Within RPBE, the (013) surface of Sc3AsS (Pnma) (slab: large) is found to have a ΔE_H (RPBE) of -1.17 eV, a ΔE_ads(CH3) at the RPBE level of -0.36 eV and a ΔE(*H) − ΔE(*CH3) (GGA-RPBE) of -0.81 eV.

A neutral Cu vacancy in BiCu3S3 (P212121) was studied in r²SCAN, where its ΔM_tot per vacancy equals 0.00 μ_B.

the (10-14) ZnSnBiAs surface (R3m, No. 160) was studied in r2SCAN+rVV10, where its E_surf equals 0.5 J/m2.

Within r2SCAN+rVV10, the (0001) surface of Ti2GeC MAX phase (P63/mmc) is found to have an E_surf of 2.9 J/m2.

the (11-21) 8H-SiC surface (P6_3mc, No. 186) was studied in r²SCAN (remark: may be polar), where its E_surf equals 3.4 J/m2. As measured, SiC (hexagonal, P63mc) has a mean surface energy of 3 J/m².

PrAlO3 (R-3c, No. 167) was studied in r²SCAN, where its E_f equals -3.6 eV atom⁻¹.

Within the study of a defect (r2SCAN, against HSE06's band edges), an interstitial sulfur atom (S_i) in triclinic WO3 (P-1, No. 2) is found to have a defect formation energy E_f (EF at midgap, most favorable chemical potentials) of -2.20 eV and an interstitial formation energy at mid-gap (elemental reference) of -2.20 eV.

Within DD-r2SCANH with spin-orbit coupling, Sr2La2O5 (Cmcm, No. 63) is found to have an Eg^dir − Eg (DD-r2SCANH) of 0.10 eV.

chalcopyrite BeSnAs2 (I-42d, No. 122) was studied in HSE06+D3, where its E_f equals -0.2 eV atom⁻¹.

the (101) Ta2Fe7 surface (Fmmm, No. 69) was studied in r²SCAN, where its work function Φ equals 4.3 eV.

The (111) surface of ScHfRh2 (Fm-3m) was studied in r²SCAN, where its work function Φ equals 3.3 eV.

Within r²SCAN, Sr2Pt3Ga5 (Ibam, No. 72) is found to have a mass per unit volume of 9.37 g/cm^3, an E_hull (compound itself excluded from the hull) of -9 meV/atom, a cohesive energy Ec of 4.34 eV atom⁻¹ and a D(EF) of 0.35 per eV per atom.

Within r²SCAN, Zr4C2O (C2/m, No. 12) is found to have an E_f of -1.4 eV atom⁻¹.

Interstitial B in BaCu8P4 (I4/m) was studied in r²SCAN, where its E_bind (single B interstitial) equals -1.81 eV, its partial atomic volume of a single added B atom equals 7.0 Å^3 and its change in the cell's net magnetic moment due to a single boron interstitial equals 0.00 μ_B.

A neutral missing oxygen atom (Va_O) in ilmenite-type CuVO3 (R-3, No. 148) was studied in r2SCAN+rVV10, where its ΔM_tot per vacancy equals 2 μ_B.

Within r2SCAN+rVV10, vacancy-ordered double perovskite Rb2TiCl6 (Fm-3m, No. 225) is found to have a bulk modulus B of 19 GPa.

the (10-11) Ni4Ga3Si surface (R3, No. 146) was studied in r²SCAN (remark: on the second side of (10−11), with the saddle 0.11 eV below the gas), where its activation barrier Ea for dissociative adsorption of H2(g) calculated with the r2SCAN functional equals 0 eV.

Within r2SCAN+rVV10, Bi8Ge7RuTe20 (Cm, No. 8) is found to have an E_f of -0.1 eV atom⁻¹.

K3Ag3As2 (R-3m) was studied in r²SCAN, where its electronic part of the relative permittivity at the r²SCAN level equals 7.50.

A neutral missing germanium atom (V_Ge) in PbGeO3 (R-3, No. 148) was studied in r²SCAN, where its ΔM_tot per vacancy equals 0.00 μ_B.

the (10-1) MgIn2Te2Se2 surface (C2, No. 5) was studied in r2SCAN+rVV10, where its electron affinity (semilocal DFT) equals 4.58 eV and its ionization potential (semilocal DFT) equals 6.16 eV.

the (0001) CdZr2Ti2N3 surface (P6_3/mmc, No. 194) was studied in r²SCAN, where its E_surf equals 1.6 J/m2.

Within r²SCAN, Nb5Se2S2 (C2/m, No. 12) is found to have a shear modulus μ of 64 GPa and a modulus of elasticity of 166 GPa.

Within r²SCAN, the (114) surface of Sr2Pd7ZnP3 (I-4m2) is found to have an E_surf of 1.1 J/m2.

Within r²SCAN, Ba4ZrN4 (P-1) is found to have a net magnetization of 0.0 Bohr magnetons per atom.

Within r2SCAN+rVV10, InSnSe (R-3m, No. 166) (orbitals: In Se Sn) is found to have an In s contribution to the DOS at the Fermi level of the freestanding layer of 16 %, an In-p fraction of N(EF) for the isolated layer of 6 %, a Se s contribution to the DOS at the Fermi level of the freestanding layer of 4 %, a Se-p fraction of N(EF) for the isolated layer of 12 %, a Sn s contribution to the DOS at the Fermi level of the freestanding layer of 0.00 % and a Sn-p fraction of N(EF) for the isolated layer of 60 %.

Zr5N6 (C2/m, No. 12) was studied in r²SCAN, where its bulk modulus B equals 219 GPa.

Within RPBE, the (11-20) Ni2ZrGe surface (P6_3/mmc, No. 194) (slab: large) is found to have a ΔE_H (RPBE) of -0.715 eV.

the (001) Ba4AuSn11O16 surface (P1, No. 1) was studied in r²SCAN, where its E_surf equals 0.3 J/m2.

A dilute Ga solute in Zr15GaSi16 (C2) was studied in r²SCAN (remark: with the Ga on Si), where its impurity solution enthalpy equals -1.00 eV, its dopant ΔH_sol at saturation equals -0.15 eV, its volume change per dopant atom equals 2.8 Å^3 and its solute-vacancy binding energy equals -0.26 eV.

Within r²SCAN, the (01-11) face of Gd2O2(CN2) (P-3m1, No. 164) is found to have an ionisation energy of 5.5 eV.

Within PBE0, CrZr8Si7O32 (I-4, No. 82) is found to have a calculated Eg of 4.3 eV.